{"compound": "Mg4La2PtAg", "space_group": "Amm2", "system": "(010) surface, 11.0 Å film", "method": "PET-OMat-S (machine-learned potential)", "surface energy [J/m²]": 0.83}
{"compound": "TaIr5Al4", "space_group": "P4/mmm", "method": "optB86b-vdW", "density of states within about 0.4 eV of the Fermi level [states/eV per atom]": 0.214}